{"compound": "AgBa₂ReO₆", "space_group": "Fm3̄m", "method": "vdW-DF-cx", "average electron effective mass [m0]": 3.64}
{"compound": "NaCdClBr₂", "space_group": "P2₁/m", "method": "PBEsol", "average electron effective mass [m0]": 0.34}
{"compound": "Sr2Sn", "space_group": "Fm-3m", "method": "PBEsol", "average electron effective mass [m0]": 0.49}
{"compound": "Tl₂In₃Cl₂Br₃", "space_group": "Cm", "method": "r2SCAN", "remark": "doubtful", "average electron effective mass [m0]": 0.31}